Fe2MnF6 (space group #136), at a temperature of 300 K / r2SCAN+U / lattice thermal conductivity (a): 6.2 W/(m K) / lattice thermal conductivity (b): 6.2 W/(m K) / lattice thermal conductivity (c): 8.3 W/(m K)
FeCu4Ge2S7 (space group #5) / DFT-r2SCAN / vibrational free energy (50 K): 39 meV/atom / vibrational free energy (100 K): 36 meV/atom / vibrational free energy (200 K): 19 meV/atom / vibrational free energy (298 K): -7 meV/atom / vibrational free energy (600 K): -129 meV/atom / vibrational free energy (1000 K): -349 meV/atom
Bi4RuI2 (space group #87), at a temperature of 300 K / r2SCAN+rVV10 / median speed (heat carriers along the worst direction): 0.91 km/s / median lifetime (heat carriers along the worst direction): 20 ps
Ba3FeIr2O9 (space group P63/mmc) / r2SCAN+U (remark: without LO-TO splitting) / top optical phonon: 719 cm⁻¹